DFT results

Crystal, Space group, Theory, First-step mass loss due to Br release [%]
Cs2PdBr4, I4/mmm, r2SCAN+rVV10, 23.1
Ba2Sr2BiBr5, Immm, r2SCAN+rVV10, 5.0